Within LDA, Ag2AuNTe4 [No. 113] is found to have a V/N of 25.2 Å³/atom.
Ta5Mo3 [No. 12] was studied in EAM (force field), where its V/N equals 17.0 Å³/atom.
Within HSE, RuNbO4 [No. 113] is found to have a V/N of 10.9 Å³/atom.
Zr3AlO [No. 63] was studied in LDA, where its V/N equals 16.4 Å³/atom.
Within GGA-PBEsol, PbCdSnS3 [P3m1] is found to have a V/N of 23.0 Å³/atom.
rock-salt YBi [Fm-3m] was studied in r²SCAN, where its V/N equals 31.6 Å³/atom.
Cs2NbSeCl5 [No. 107] was studied in HSE, where its V/N equals 33.7 Å³/atom.
Within PET-OMat-S (machine-learned potential), Hf2WPb [No. 123] (remark: doubtful: it relaxed to a cell whose proportions differ from the given one's by over 8%) is found to have a V/N of 21.2 Å³/atom.